Formula  Symmetry  Case  experiment  Method  Remark  Result
Mg2Pb2S3Se  R3m  -  -  r2SCAN  -  lowest zone-center optical phonon frequency (negative if imaginary) -30.03 1/cm
Mg2HgZn2Se5  R3m  -  -  B1WC  -  computed band gap Eg 1.44 eV
MgZn3Hg2S5Se  Cm  -  -  r2SCAN  -  atomic volume 22.5 Å^3/atom
K2CdSnBi2  P3m1  -  -  PBEsol+D3(BJ)  -  ΔHf -0.18 eV per atom
Hg4ZnS4Se  R3m  -  -  r2SCAN  doubtful: the gap is so narrow that the bands may be crossed or inverted  computed band gap Eg 0.07 eV
RbLiZrF6  P312  on the lattice of RbLiTiF6  -  PBEsol  -  static dielectric constant κ 5.9
BaPBiO6  P312  -  -  r2SCAN0+SOC  -  computed minimum direct energy gap 4.475 eV
CaGe  Cmcm  -  -  PBEsol  -  density of electronic states g(E) within roughly 0.4 eV on either side of the Fermi level 0.433 states/eV per atom; ω_max(Γ) of the simulation cell 221.4 1/cm
Rb2InBiI6  R-3  on the lattice of Cs2InBiI6  -  r2SCAN  -  computed band gap Eg 1.30 eV
MgSe  P4/nmm  -  MgSe (zinc blende, F-43m): band gap = 4.05 eV (300 K)  DD-r2SCANH  -  computed minimum direct energy gap 3.737 eV
SnSi3  P3m1  at 2 GPa  -  r2SCAN  -  unit cell dimension a 3.991 Å; c-axis length 6.638 Å; density ρ 3.682 g/cm^3; mean nearest-neighbour (NN) spacing 2.403 Å; shortest Si–neighbor distance in the first coordination shell 2.345 Å; maximum distance from Si to its first-shell neighbors 2.583 Å
Ni2PdS4  Cmmm  -  -  PET-MAD-S 1.6 (machine-learned potential)  without LO-TO splitting  highest Γ-point phonon frequency 337 1/cm
In4N2PAs  Pm  +6.75% shear strain between [010] and [001]  -  HSE06  -  computed band gap Eg 0.00 eV
Ba2RuCuN  P4/mmm  -  -  MACE-MPA-0 (machine-learned potential)  -  ΔHf -0.10 eV per atom
TaNbCN  Imm2  on the lattice of TaMoCN  -  HSE06  -  computed band gap Eg 0.00 eV
Cs2Rb2OBr2  I4/mmm  -  -  PBEsol  doubtful  relative permittivity εr (electronic contribution, averaged over directions) 2.907; mean long-wavelength refractive index 1.705
Cd3Hg3Se5Te  P3m1  -  -  PET-MAD-S 1.6 (machine-learned potential)  -  atomic volume 30.3 Å^3/atom
VNO  I41md  on the lattice of NbNO  -  PBEsol  -  computed band gap Eg 0.49 eV
VSTe  P3m1  on the lattice of SnSTe  -  rVV10  -  density of electronic states g(E) within roughly 0.2 eV on either side of the Fermi level 0.987 states/eV per atom; DOS spin polarization near EF 66.17 %; largest local spin magnetic moment μ_spin 1.556 μ_B
Ta3NbS8  R-3m  on the lattice of Ta3NbSe8  -  LDA  -  density of electronic states g(E) within roughly 0.4 eV on either side of the Fermi level 0.549 states/eV per atom
Ba2ScAgO4  P4/mmm  -  -  PBEsol  -  mean long-wavelength refractive index 2.217; optical birefringence (extraordinary minus ordinary) 0.091
Sr2Sn  Fm-3m  at 2 GPa  -  GLLB-SC  -  computed band gap Eg 1.23 eV
Rb2TiBr2Cl4  I4/mmm  -  -  PET-OMAD-S (machine-learned potential)  -  atomic volume 28.5 Å^3/atom
Ti3Co2Ir3  P-62m  -  -  r2SCAN  -  atomic volume 13.7 Å^3/atom
VIrGe  F-43m  -  -  LDA  -  atomic volume 15.7 Å^3/atom
TiNbVW  F-43m  at 6 GPa  -  r2SCAN  without LO-TO splitting  highest Γ-point phonon frequency 250 1/cm
InGa3BAs5  R3m  on the lattice of InGa3BP5  -  r2SCAN  -  mean nearest-neighbour (NN) spacing 2.277 Å; mean distance between the As site and its first-shell neighbors 2.339 Å
TiSi2C3  P63mc  -  -  PBEsol  -  ΔHf -0.14 eV per atom
gamma-Ge3N4  Fd-3m  -1.5% uniaxial strain along [111]  -  MN15  -  computed band gap Eg 5.06 eV
HfPt5Al4  P4/mmm  -  -  r2SCAN  -  density ρ 13.87 g/cm^3; mean nearest-neighbour (NN) spacing 2.656 Å; unit cell dimension a 3.135 Å; c-axis length 15.37 Å; mean distance between the Pt site and its first-shell neighbors 2.833 Å
Sc2NiAs  Amm2  -3% biaxial strain in the (001) plane  -  PBEsol+DMFT  -  largest long-lived d-shell local moment in the paramagnetic state 0.050 μ_B; maximum equal-time d-shell moment 1.017 μ_B; mass enhancement m*/m 1.070
Ga6P3SbAs2  Cm  -  -  r2SCAN+D3(BJ)-ATM  -  atomic volume 22.1 Å^3/atom